When the reaction IrCl2* + H* → IrCl* + HCl* on Ir(111) is calculated with r2SCAN+rVV10//rev-vdW-DF2 (remark: this method puts whole depositions too far uphill; a bond is so stretched that an adsorbate may be little more than its pieces), the reaction energy with each species adsorbed separately is 1.07 eV.

We ran r2SCAN on interstitial Ag in α-quartz SiO2 [P3221] (net spin 1 μB at charge +2 and 0 μB at charge +1) (remark: one charge would lose its carrier to a band; such values missed their lab check) and found that its ħω_eff, charge state q = +2, along the +2/+1 configuration coordinate is 25 meV, its E_rel (q = +1, from the q = +2 geometry) is 0.96 eV, its Huang–Rhys factor in charge state +1, starting from the geometry of charge state +2 is 27, its ħω_eff, charge state q = +1, along the +2/+1 configuration coordinate is 26 meV and its emission linewidth at 0 K for electron capture by the +2 charge state is 0.58 eV.

We ran harmonic transition-state theory on r2SCAN+rVV10//rev-vdW-DF2 on the reaction Ru(PhEt)* → Ru* + PhEt* on Ru(10-15) (PhEt: ethylbenzene) (remark: the same calculation in rev-vdW-DF2 missed its lab check on barriers; the barrier may be too low, as DFT didn't follow the whole path) and found that its log10 of the forward rate constant in s⁻¹ at 200 °C is 1.7, its log10 of the forward rate constant in s⁻¹ at 300 °C is 3.6, its log10 of the forward rate constant in s⁻¹ at 400 °C is 5.0 and its log10 kb (s⁻¹ per site, unit coverages) at 300 °C is 5.6.

When an O atom (bonded to 1 In, 1 Ga and 1 Zn; 3.20 Å from the defect) at an O vacancy holding two H (charge +2; as one H on metal and a hydroxyl; the missing O was bonded to 1 In, 1 Ga and 1 Zn; nearest metals Zn at 1.9 Å, In at 2.1 Å, Ga at 2.7 Å, Zn at 3.4 Å and Zn at 3.4 Å) in InGaZnO4 (amorphous, low density, 5.53 g/cm³) is calculated with HSE06 on r2SCAN geometries (remark: such values missed their lab check; a learned potential made the glass), the electric quadrupole coupling constant C_Q of the O-17 nucleus is 5.90 MHz.

When a pair of neutral O and Ar atoms in vacuum (zero of energy at infinitely separated atoms, lowest electronic state obtained) is calculated with scalar-relativistic CCSD(T) (remark: not checked against measurements), the interatomic potential energy U(r) at r = 0.1 Å is 10680.3 eV, the interatomic potential energy U(r) at r = 0.125 Å is 7504.6 eV, the interatomic potential energy U(r) at r = 0.15 Å is 5546.4 eV, the interatomic potential energy U(r) at r = 0.2 Å is 3295.7 eV, the interatomic potential energy U(r) at r = 0.25 Å is 2082.2 eV and the interatomic potential energy U(r) at r = 0.3 Å is 1380.3 eV.

When an isolated pair of neutral Br and Lu atoms (lowest electronic state found, head-on collision, by centre-of-mass energy) is calculated with scalar-relativistic LDA (remark: not checked against measurements), the apsis of the collision at 1000 eV is 0.672 Å and the apsis of the collision at 3000 eV is 0.4962 Å.

We ran r2SCAN+rVV10 on C interstitial inside the layer of free-standing monolayer 2H-MoS2 (remark: the same atoms are lower as another defect; such values missed their lab check) and found that its E(+2/+1) - E_VBM is 0.24 eV, its E_CBM - E(+2/+1) is 1.53 eV, its vacuum-referenced (+2/+1) charge transition level is -5.92 eV, its E(+1/0) - E_VBM is 0.09 eV, its E_CBM - E(+1/0) is 1.68 eV and its vacuum-referenced (+1/0) charge transition level is -6.07 eV.

We ran harmonic transition-state theory on optB88-vdW//rev-vdW-DF2 on the elementary step cyclo[CH2CH2CHCHCH2CHCHCH]* → cyclo[CH2CHCHCHCH2CHCHCH]* + H* over Si-terminated PtSi(011) (lattice parameters b < a < c) (remark: the same calculation in rev-vdW-DF2 missed its lab check on barriers; the surface itself rearranges) and found that its log10 of the forward rate constant in s⁻¹ at 200 °C is 6.2, its log10 of the forward rate constant in s⁻¹ at 300 °C is 7.6 and its log10 of the forward rate constant in s⁻¹ at 400 °C is 8.6.